Computed values

BaCaCu2Si2 (P-3m1), (11-20) surface, 4.1 Å film by DFT-LDA -> theoretical electronic band gap 0.0 eV
Hf3Mn2Pd intermetallic (P4/mmm, no. 123), (110) face, 4.5 Å slab by r²SCAN+rVV10 -> total magnetic moment per atom 0.7 μB per atom
CsRbOsO4 (cesium rubidium osmium oxide) (I-4, no. 82) by DFT-LDA -> bulk modulus B 20 GPa
β-SeO2 (Pmc2_1, no. 26), Cu substitutional on Se (site 1 of 2), site fraction 1/16 by rVV10 (remark: doubtful: the cell's symmetry or starting geometry may have kept it from a lower structure) -> substitution energy E_sub 2.8 eV
MgTiO3 (P-1), (100) surface, 10.0 Å film by HSE06 hybrid DFT -> theoretical electronic band gap 5.2 eV [lab value: bulk MgTiO3 (R-3): band gap = 3.7 eV (298 K)]
PtS (platinum sulfide) (P4_2/mmc, no. 131), Rh substitutional on Pt, site fraction 1/16 by HSE06 hybrid DFT -> substitution energy E_sub 0.3 eV
HfTiTeS2Se (P1, no. 1) by DFT-LDA (remark: doubtful: it includes the strain energy of another functional's geometry) -> enthalpy of mixing ΔH_mix from the Cm end members HfTiS3Se and HfTiTe3Se 23.06 meV atom⁻¹
Sc3BPb (R-3m), As substituting for Pb, 1 in 7 by DFT (PBEsol) -> substitution energy E_sub -0.4 eV
β-Zn3As2O6 by DFT (PBEsol) -> electron effective mass 0.94 m0
Al5P2Sb3 (Imm2, no. 44), (100) face, 8.3 Å slab by sX-LDA -> theoretical Eg^dir 1.377 eV
CoPt3 intermetallic (R-3m, no. 166), (11-20) face, 5.4 Å slab by r2SCAN meta-GGA -> total magnetic moment per atom 0.8 μB per atom
Mo2Rh2Pt5 (C2/m), (100) surface, 4.1 Å film by r²SCAN+SOC -> near-Fermi-level density of states (DOS, window half-width ≈ 0.2 eV) 1.196 states/eV per atom